With PBE, we obtain for Mo3Cr3Si2 (R32) (-1.5% uniaxial strain along [0001]) a density of states within about 0.2 eV of the Fermi energy of 0.656 states/eV per atom, an energy difference ΔE with respect to the unstrained lattice of 3.103 meV/atom and a uniaxial tensile stress (negative in compression) of -4.963 GPa.
Calculations on HfO₆Sr₂Ta (#12) with r2SCAN yield a density of states within about 0.2 eV of the Fermi energy of 0.217 states/eV per atom.
Calculations on Fe (#225) with PBE (remark: doubtful) yield a density of states within about 0.2 eV of the Fermi energy of 1.645 states/eV per atom and a mean magnitude of the group velocity on the Fermi surface of 3.691 10⁵ m/s.
Calculations on Sn5Ge3 (P-43m) with PBEsol (remark: doubtful) yield a density of states within about 0.2 eV of the Fermi energy of 0.065 states/eV per atom.
With LDA, we obtain for NiAs-type TiSb (P63/mmc) (+3% uniaxial strain along [0001]) a density of states within about 0.2 eV of the Fermi energy of 0.980 states/eV per atom, a mean magnitude of the group velocity on the Fermi surface of 2.480 10⁵ m/s, an energy difference ΔE with respect to the unstrained lattice of 4.542 meV/atom and a uniaxial tensile stress (negative in compression) of 1.904 GPa.
With GFN1-xTB (tight binding), we obtain for a nanosheet of Nb₃S₆Se₂Sn (in-plane εxx = εyy = +6%) a density of states within about 0.2 eV of the Fermi energy of 0.829 states/eV per atom, an energy difference ΔE with respect to the unstrained lattice of 42.87 meV/atom and a mean in-plane 2D stress (positive = tensile) of 2.984 N/m.
With PBEsol, we obtain for AsNbPTa (#44) (under biaxial strain of -0.5% in the (100) plane) (remark: doubtful: the k-mesh, or the interpolation on it, may be too coarse) a density of states within about 0.2 eV of the Fermi energy of 0.143 states/eV per atom.
Calculations on Al₄CoRhTa₂ (#166) (at 12 GPa) with WC yield a density of states within about 0.2 eV of the Fermi energy of 0.727 states/eV per atom, a spin polarization ratio near the Fermi energy of 7.67 % and a maximum spin magnetic moment on a single atom of 1.100 μ_B.
With LAK, we obtain for Ag₂Al₂CuIr (#115) a density of states within about 0.2 eV of the Fermi energy of 0.308 states/eV per atom.
Calculations on epsilon-FeSi-type NiSi with r2SCAN yield a density of states within about 0.2 eV of the Fermi energy of 0.308 states/eV per atom.
With PBE, we obtain for AgCoFe₂ (#65) a density of states within about 0.2 eV of the Fermi energy of 0.538 states/eV per atom, a spin polarization ratio near the Fermi energy of -45.18 % and a maximum spin magnetic moment on a single atom of 2.755 μ_B.
Calculations on Cu₂NiPbS₄ (#82) (+1.6% [001] uniaxial strain, lateral dimensions fixed) with PBEsol yield a density of states within about 0.2 eV of the Fermi energy of 0.710 states/eV per atom.